DFT results

Calculations on rhombohedral Ba2PtSe (R-3m) with PBEsol (remark: without LO-TO splitting) yield a top optical phonon of 124 cm-1. With HSE06, we obtain for rhombohedral ordered IrSbSe0.75S0.25 (R3) (on the lattice of Ir4Bi4Se3S) a computed smallest direct gap of 2.080 eV. Calculations on Nb2PtAl3 (Cmmm) with PET-OMat-S (machine-learned potential) yield an energy of formation of -0.57 eV/atom. Calculations on tetragonal Y5RuAl4 (P4/mmm) with HSE06 (remark: doubtful: it includes the strain energy of another functional's geometry) yield an energy of formation of -0.52 eV/atom.